Calculations on the Be_C-Ge_C complex in carbon (No. 227) (charge -1, spin 1/2, about C3v symmetry, nucleus: C with 4 C at 1.53 to 1.56 Å, 3.77 Å from the atom with the most spin, mean of 3 alike) with DD-PBE0 on HSE06 geometries yield a ¹³C isotropic hyperfine parameter a_iso of 19.1 MHz, a ¹³C anisotropic hyperfine parameter b (A∥ = a + 2b) of 2.94 MHz and a spin density integrated over the atom's Voronoi cell of 0.025 electrons. Calculations on the C_Si-V_Si complex in 3C-silicon carbide (3C polytype, charge -1, spin 3/2, about Cs symmetry, nucleus: C with 1 C at 1.57 Å and 2 Si at 1.89 Å, with the most spin) with PBEsol on HSE06 geometries yield a ¹³C isotropic hyperfine parameter a_iso of 33.8 MHz, a ¹³C anisotropic hyperfine parameter b (A∥ = a + 2b) of 19.4 MHz and a spin density integrated over the atom's Voronoi cell of 0.648 electrons.